Computed values

non-crystalline In-Ga oxide of metal composition In:Ga = 2:1, O atom (bonded to 4 In; 3.18 Å from the defect) at interstitial H (charge -1; as a hydroxyl; nearest metals In at 2.5 Å, In at 2.6 Å, In at 2.7 Å, Ga at 2.8 Å and Ga at 3.1 Å) by LAK on r2SCAN geometries (remark: such values missed their lab check; a learned potential made the glass; metals trap two of the electrons, and in HSE06 such forms are almost never as stable as charge +1; includes a lasting rearrangement of the glass) → electric quadrupole coupling constant C_Q of the O-17 nucleus 2.05 MHz
non-crystalline In-Zn oxide of metal composition In:Zn = 1:5, O atom (bonded to 4 Zn at 1.88 to 2.03 Å), sample 4, generated by quenching, no defect introduced by LAK on r2SCAN geometries (remark: such values missed their lab check; a learned potential made the glass) → electric quadrupole coupling constant C_Q of the O-17 nucleus -1.43 MHz
clean AlAs(110) surface, reaction Sb2(g) → Sb2* (adsorption of a growth species), 1.36 nm² surface cell by r2SCAN+rVV10 → shortest bond from the adsorbed Sb to the surface's As 2.77 Å, shortest bond from the adsorbed Sb to the surface's Al 2.66 Å
(110)-oriented silicon in which every top surface atom carries one H atom, etch step (*Si)(*SiH)2Si(OH) + H2O(g) + NH3(g) → (*SiH)2Si(OH)2 + *SiH + NH3(g) (H2O breaking the Si-Si back bond, with NH3 as the proton's relay), 1.25 nm² supercell by rev-vdW-DF2//r2SCAN+rVV10 (remark: r2SCAN+rVV10 missed its lab check on barriers; a higher saddle may lie on the way; the saddle covers only a later part of the step) → forward barrier from the adsorbed state 1.56 eV, barrier height relative to the separated reactants 0.67 eV
wurtzite GaN (space group P6$_{3}$mc), Fe-Mg pair (Fe$_\text{Ga}$–Mg$_\text{Ga}$), most stable geometry for each charge state by HSE06 hybrid DFT (remark: not checked against measurements) → Fermi level above E$_{V}$ at which the stable charge state changes between 0 and -1, for a hydrostatic volume change of -1.5% 0.613 eV, Fermi level above E$_{V}$ at which the stable charge state changes between 0 and -1, for a hydrostatic volume change of +1.5% 0.569 eV, CTL (0/-1) referenced to the valence band edge, -2% in-plane biaxial strain on (001) 0.582 eV, CTL (0/-1) referenced to the valence band edge, +2% in-plane biaxial strain on (001) 0.528 eV, defect level E(0/-1) − E$_{v}$ in the most stable orientation, uniaxially stressed along [100] to -1% strain 0.556 eV, defect level E(0/-1) − E$_{v}$ in the most stable orientation, uniaxially stressed along [100] to +1% strain 0.578 eV
Na-Y co-doped h-BN-like ZnO (4.17% Na, 4.17% Y of cation sites), constrained to be planar, relaxed lattice parameters and positions (zero stress), one Zn$_{44}$Na$_{2}$Y$_{2}$O$_{48}$ SQS, no configurational averaging by GGA-PBEsol (remark: not checked against measurements) → lattice constant a 3.447 Å, c 4.505 Å
ordered Ga$_{0.25}$Al$_{0.75}$P (space group P$\bar{4}$3m), As dopant on a Ga site, atomically ordered alloy by G0W0 from r2SCAN + r2SCAN relaxation energies (remark: not converged with the cell's size; not checked against measurements) → charge-state transition level (2+/1+) referenced to the VBM 0.99 eV, charge-state transition level (1+/0) referenced to the VBM 1.45 eV
amorphous mixed oxide of indium, gallium and zinc in the atomic proportions 2:3:1, O atom (neighbours Ga at 1.83 Å (which has 3 O), Ga at 1.85 Å (4 O), Ga at 1.87 Å (5 O); 2.45 Å from the defect) at interstitial H (charge -1; as H on metal; nearest metals Ga at 1.6 Å, Ga at 2.3 Å, Ga at 2.5 Å, Ga at 2.7 Å and Ga at 3.0 Å) by LAK on r2SCAN geometries (remark: such values missed their lab check; a learned potential made the glass; usually not the lowest form at this charge) → electric quadrupole coupling constant C_Q of the O-17 nucleus 4.21 MHz, quadrupole asymmetry parameter η 0.55
bare monoclinic HfO2(-111), band of the skeletal bend at N bonded to two C, Hf and Si (mixed with the skeletal bend at Si bonded to two C, N and O; one mode per cell) at the reacting site after the step SiMe2(NMe2)2 → SiMe2(NMe2)* + NMe2*, 1.3 nm² cell by r2SCAN+rVV10 (remark: not checked against measurements; the product may have lower forms) → IR intensity per cell with the field normal to the surface 3.0 km/mol
surface reaction CoH(PF$_{3}$)$_{4}$(a) → Co(PF$_{3}$)$_{4}$(a) + H(a) on the Si termination of CoSi$_{2}$(111) in the presence of 6.1 preadsorbed Si atoms per nm², 1.49 nm² surface supercell by rev-vdW-DF2 (remark: this method puts whole depositions too far uphill; the surface itself rearranges) → reaction energy E$_{rxn}$, non-interacting separate adsorbates -1.11 eV
Bi atom dissolved interstitially in amorphous La$_{2}$O$_{3}$, charge q = +3, E$_{F}$ − E$_{VBM}$ = E$_{g}$/2, mean of the per-cell minimum-energy sites by r2SCAN meta-GGA (remark: not checked against measurements; a learned potential made the glass; the glass settled further in some cells) → E$_{sol}$ (ref. bulk Bi) 0.59 eV, solution energy relative to a free Bi atom -1.69 eV
(101) surface of α-cristobalite SiO$_{2}$ with 4.9 Q³ silanols/nm², band of the Si-O stretch of OH bonded to Ru and Si (one mode per cell) at the reacting site after the step O-Ru(C5H5)* + H2O → O-Ru(OH)* + CpH (earlier: RuCp2 binds at O-H and loses Cp as CpH), 1.6 nm² supercell by r2SCAN+rVV10 (remark: such values missed their lab check in r2SCAN+rVV10; the product may have lower forms) → harmonic vibrational frequency 843 cm-1, harmonic wavenumber ν̃ of the deuterated analogue (D instead of H) 853 cm-1
amorphous In-Zn oxide (In:Zn = 1:3), H atom (of a hydroxyl; nearest O at 1.019 and 1.56 Å; its O has Zn at 2.06 Å (which has 4 O), In at 2.16 Å (5 O), In at 2.30 Å (6 O)) at interstitial H (charge +1; as a hydroxyl; nearest metals Zn at 2.3 Å, Zn at 2.4 Å, In at 2.6 Å, In at 2.8 Å and In at 2.9 Å) by r2SCAN meta-GGA (remark: such values missed their lab check, which had only other elements; a learned potential made the glass) → ²H quadrupole coupling constant C_Q 0.151 MHz, quadrupole asymmetry parameter η 0.08
hydroxylated bixbyite Y2O3(111), with 3.1 bridging OH per nm², reaction O-H* + Y(MeCp)3 → O-Y(MeCp)2* + MeCpH (first ligand exchange), 1.94 nm² cell by HSE06-D3(BJ)//r2SCAN+rVV10 (remark: not checked against measurements) → adsorption energy of the reactant before it reacts (negative values mean binding) -1.92 eV, ΔE$_{rxn}$ from the separated reactants to the separated products -0.37 eV, energy of reaction from isolated reactants to isolated products, at the best site identified -1.30 eV, pre-desorption reaction energy, from separated reactants to adsorbed products -1.39 eV, E$_{des}$ of the gaseous product 1.02 eV
adsorbed Ti atom on free-standing monolayer 2H-MoS$_{2}$ under 2% biaxial compressive strain by dielectric-dependent range-separated hybrid r2SCAN (remark: the same atoms are lower as another defect; such values missed their lab check) → charge-state transition level (1+/0) referenced to the VBM 1.76 eV, charge-state transition level (1+/0) under the CBM 1.25 eV, (+1/0) charge transition level relative to the vacuum level -4.81 eV, charge-state transition level (0/1-) referenced to the VBM 2.65 eV, charge-state transition level (0/1-) under the CBM 0.36 eV, (0/-1) charge transition level relative to the vacuum level -3.92 eV
TaC (space group Fm$\bar{3}$m), free-standing 0.22 nm thick (100) film, 1 monolayer, 300 K, transport along [011] by RPBE on rescaled r2SCAN geometries (remark: not checked against measurements) → width-normalized ballistic conductance 1.75 G₀/nm, ballistic conductance per unit cross-sectional area 0.603 ×10¹⁵ S/m², area-normalized ballistic conductance relative to bulk 0.570, σ/σ$_{bulk}$ in the constant relaxation time approximation with τ = τ$_{bulk}$ 0.307, G↑/(G↑ + G↓) in the ballistic limit (↑ = majority spin) 90 %
AlH$_{2}$(ads) → AlH(ads) + H(ads) on Al/Cu-terminated η2-CuAl(001) in the b < c < a axis setting by rev-vdW-DF2 (remark: this method puts whole depositions too far uphill) → reaction energy E$_{rxn}$, non-interacting separate adsorbates 0.04 eV
amorphous In-Ga-Zn oxide (In:Ga:Zn = 3:2:1), O atom (bonded to 1 In and 2 Ga; 3.73 Å from the defect) at an O vacancy (charge +2; the missing O was bonded to 1 In and 2 Ga; nearest metals In at 2.2 Å, Ga at 2.4 Å, Ga at 3.2 Å, In at 3.7 Å and Ga at 3.8 Å) by r2SCAN meta-GGA (remark: not checked against measurements; a learned potential made the glass; without the cell's charged background, about 0.2 eV higher per unit of positive charge; with the core hole its sign may differ) → initial-state O 1s core-level binding energy shift relative to the O average in the defect-free film 0.27 eV, O 1s BE shift (initial state only, same atom, defective minus pristine) 0.18 eV
splitting of Ti(C$_{6}$H$_{6}$)$_{2}$* into Ti(C$_{6}$H$_{6}$)* + C$_{6}$H$_{6}$* on the mixed nitrogen/titanium-terminated TiN(100) surface by rev-vdW-DF2 (remark: this method puts whole depositions too far uphill) → reaction energy E$_{rxn}$, non-interacting separate adsorbates 0.20 eV
non-crystalline Ga-Zn oxide of metal composition Ga:Zn = 2:1, Zn atom (bonded to 4 O at 1.94 to 2.03 Å), sample 5, generated by quenching, no defect introduced by LAK on r2SCAN geometries (remark: such values missed their lab check; a learned potential made the glass) → ⁶⁷Zn NMR quadrupolar coupling parameter C_Q 11.0 MHz
the reaction WO2Cl2* → WO2Cl* + Cl* on Si-terminated tetragonal WSi2(112) precovered with 12.1 O per nm², 1.24 nm² cell by rev-vdW-DF2 (remark: this method missed its lab check on clean surfaces' barriers; the saddle has no imaginary mode on a rigid slab; the surface itself rearranges; the layer rearranges into a higher form than its reference, and a lower one may exist; may include a further rebuilding of the surface) → transition-state level on the energy profile, with the gas-phase reactant as zero 0.04 eV, change in apparent activation energy relative to the clean surface, both measured from the gas phase 2.23 eV
polar orthorhombic (Pca21) Hf0.5Zr0.5O2 with Si on 6.25% of the cation sites and uncompensated vacancies on 1.56% of the O sites, stress-free, one quasi-random Hf15Zr15Si2O63 cell, uniform polarization reversal with oxygen crossing the cation planes, through Pbcm by GGA-PBEsol (remark: the same calculation in r2SCAN+rVV10 missed its lab check; real films switch at far lower fields) → intrinsic switching field from the maximum slope of the energy path, forward 21.5 MV/cm, theoretical intrinsic coercivity from the steepest slope of the polarization-reversal path, backward 17.4 MV/cm
one additional C atom incorporated in an amorphous Ta$_{2}$N matrix, mean of the supercells, without zero-point correction by r2SCAN meta-GGA (remark: not checked against measurements; a most stable site has a host atom moved to another place, and a lower one may have been missed; a learned potential made the glass) → E$_{sol}$ per atom at the most stable site, diamond reference -1.42 eV
TiB$_{2}$ (space group P6/mmm), vacancy-mediated Nb diffusion, substituting for Ti, as a complex with a vacant Ti site by optB86b-vdW on r2SCAN geometries (remark: not checked against measurements; activation energies built on it missed their lab check) → barrier to migration parallel to the (001) plane 7.20 eV, E$_{m}$ (3D), upper bound 10.42 eV, E$_{saddle}$,max (solute hops) − E$_{min}$ (solute–vacancy pair) 7.20 eV
the aqueous cleavage of the Sn-O bond of Sn(OH)3-OSn(OH)3 (a cluster model of SnO2) by acid hydrolysis with H3O⁺, 6 further explicit waters, etchant at 1 mol/L, hydrolysis by ωB97M-V/C-PCM//B3LYP-D4 (remark: this method missed its lab check; includes the metal's uptake of water; the metal may hold too few waters; forms with a further bridge, which can be much lower, were left out) → free energy of the pre-reaction complex with respect to the isolated reactants at 25 °C -141.5 kJ/mol, Gibbs energy of the transition state relative to the separated reactants (Sn-O breaks and 2 H transfers, 25 °C) -66.0 kJ/mol, G$_{rel}$ of the product complex (25 °C, reference: infinitely separated reactants) -111.1 kJ/mol
monoclinic As$_{2}$Te$_{3}$, K dopant on an As site, Wyckoff letter i, multiplicity 4, bonded to 3 Te, mean bond length 2.67 Å by r2SCAN+rVV10 → potassium Bader net charge at a total defect charge of 0 0.76 e, potassium Bader net charge at a total defect charge of -2 0.73 e
a single Ru adatom on Pt(111) under 3% of biaxial tension by transition-state theory on r2SCAN+rVV10 with PBEsol's prefactor (remark: not checked against measurements; the slab's magnetism may be an artefact) → per-path rate constant for hopping in the lowest-barrier direction at 25 °C 160000 s⁻¹, per-path rate constant for hopping in the lowest-barrier direction at 100 °C 4.9e+06 s⁻¹, per-path rate constant for hopping in the lowest-barrier direction at 250 °C 2.5e+08 s⁻¹, per-path rate constant for hopping in the lowest-barrier direction at 400 °C 2.2e+09 s⁻¹
CH$_{3}$CH$_{2}$CH$_{2}$CH* → CH$_{3}$CH$_{2}$CH$_{2}$C* + H* on Rh(100) by optB88-vdW//rev-vdW-DF2 (remark: not checked against measurements) → reaction energy E$_{rxn}$, non-interacting separate adsorbates -0.78 eV
aqueous Ga(OH)F(H$_{2}$O)-NHGa(OH)$_{2}$(H$_{2}$O) + F⁻ reaction (Ga–N cleavage, GaN cluster model), extra explicit waters: 3, etchant: 1 M, path: new group binds to the metal first by PBE0-D3(BJ)/SMD//B3LYP-D4 (remark: this method missed its lab check; the metal has fewer neighbors than in many solids, so may react far more easily than its film; the metal may hold too few waters; ωB97M-V's barriers on metals are below measured ones; forms with a further bridge, which can be much lower, were left out) → largest free energy barrier at 25 °C measured from the reactants or any preceding minimum 54.5 kJ/mol, log10 of the pseudo-first-order Eyring rate constant per bond in s⁻¹ at 25 °C and 1 mol/L etchant 3.2
amorphous In-Ga oxide (In:Ga = 3:1), O atom (bonded to 2 In and 2 Ga; 2.59 Å from the defect) at an O vacancy holding two H (charge +2; as one H on metal and a hydroxyl; the missing O was bonded to 3 In and 1 Ga; nearest metals In at 2.1 Å, Ga at 2.2 Å, In at 2.2 Å, In at 2.5 Å and In at 3.4 Å) by r2SCAN meta-GGA (remark: not checked against measurements; a learned potential made the glass; without the cell's charged background, about 0.2 eV higher per unit of positive charge; with the core hole its sign may differ) → initial-state O 1s core-level binding energy shift relative to the O average in the defect-free film 0.47 eV, O 1s BE shift (initial state only, same atom, defective minus pristine) 0.55 eV
shorted parallel-plate capacitor made of (0001)-oriented WZ AlN and (111)-oriented, titanium-terminated TiN electrodes, 8 cation planes thick, rock-salt TiN strained to fit the film, abrupt single-domain model, with 1/3 N removed for each outermost cation at its top interface, polarized away from the top interface, at the interface that the polarization points away from by r2SCAN+rVV10 (remark: not checked against measurements) → interplanar distance from the film's interfacial cation layer to the nearest electrode plane 2.11 Å, out-of-plane buckling of the electrode's atomic layer adjacent to the film 0.00 Å, total Bader charge in the interface-side half of the electrode slab 6.29 e/nm², mean Bader charge q$_{Bader}$ of the film's outermost N -2.38 e, greatest out-of-plane protrusion of the film's N atoms past its interfacial cation layer 0.68 Å
3C-SiC (F-43m) with Cd on 3.12% of the Si sites (1.5×10²¹ cm⁻³), periodic array of neutral dopants, at the undoped r2SCAN lattice, no spin-orbit coupling by HSE06 on r2SCAN geometries (remark: not checked against measurements) → change in CBM energy due to doping, with the host atom cores as reference 0.181 eV, spectral weight P$_{Km}$(k) of the conduction band edge state 92 %, Cd share of the CB edge 3.6 %, minority-minus-majority spin splitting of the conduction band minimum (CBM) 0.022 eV